Computed values

At the PBEsol on rescaled r2SCAN geometries level, cleavage through a sheet of Zn on Ir sites in the (111) plane of Ir in Fm-3m (3.91 Zn per nm² or 1 per 4 primitive cells of the plane, neutral cell, cut between atomic planes 2.22 Å apart) (remark: the same calculation in r2SCAN missed its lab check) shows a change in the relaxed work of separation per Zn atom (its segregation energy from the crystal to the new surface, negative if it embrittles) of -0.34 eV and a relative change in the relaxed work of separation (from the pure crystal's) of -4.1 %.